1. cubic Mo6GaSi (molybdenum gallium silicide) (Pm-3): PET-MAD-S 1.6 (machine-learned potential) longitudinal acoustic velocity (polycrystalline average) 6.198 km/s, aggregate shear-wave velocity VS 3.609 km/s, θD from elastic constants 484.5 K
2. SrLaAgSeTe2 (Cmcm): PBEsol CBM effective mass 0.79 mₑ
3. Sr4P2ClBr (P2/m): PBEsol volume 30 Å^3/atom
4. H2MgO2 (Cm): r2SCAN mean interatomic distance between magnesium and its 6 nearest neighbouring atoms 2.110 Å